DFT results

* cubic La₃SnO (No. 221): r2SCAN phonon-limited resistivity at 300 K along the most conductive direction (r2SCAN) 43.35 μΩ cm, resistivity anisotropy ρ_max/ρ_min (r2SCAN) 1, phonon contribution to the resistivity at 77 K (Ziman formula, r2SCAN meta-GGA) 8.62 μΩ cm, temperature coefficient of resistivity (TCR) due to electron-phonon scattering at 300 K, calculated with r2SCAN 0.35 % per K, r2SCAN Drude scattering time τ at 300 K 5.0 fs, r2SCAN plasma frequency 4.73 eV
* NaCl-type ScP: r2SCAN phonon-limited resistivity at 300 K along the most conductive direction (r2SCAN) 15.60 μΩ cm, resistivity anisotropy ρ_max/ρ_min (r2SCAN) 1, electron-phonon resistivity at 77 K in the Ziman approximation 0.90 μΩ cm, temperature coefficient of resistivity (TCR) due to electron-phonon scattering at 300 K, calculated with r2SCAN 0.43 % per K, r2SCAN Drude scattering time τ at 300 K 43.0 fs, r2SCAN plasma frequency 2.70 eV
* orthorhombic MoNiB₂ (No. 38): r2SCAN phonon-limited resistivity at 300 K along the most conductive direction (r2SCAN) 23.04 μΩ cm, resistivity anisotropy ρ_max/ρ_min (r2SCAN) 1.73, phonon contribution to the resistivity at 77 K (Ziman formula, r2SCAN meta-GGA) 2.92 μΩ cm, phonon-limited temperature coefficient of resistivity α (300 K) 0.44 % per K, r2SCAN Drude scattering time τ at 300 K 11.8 fs, r2SCAN plasma frequency 3.65 eV
* inverse perovskite La₃InN: r2SCAN phonon-limited resistivity at 300 K along the most conductive direction (r2SCAN) 40.19 μΩ cm